Ru(CH₂)* on Ru(0001) by rev-vdW-DF2 => minimum Ru-Ru bond length between adsorbate and surface 2.37 angstrom, d(C_ads–Ru_surf), shortest 2.08 angstrom, ruthenium–carbon bond length in the adsorbate 2.01 angstrom, carbon–hydrogen bond length in the adsorbate 1.10 angstrom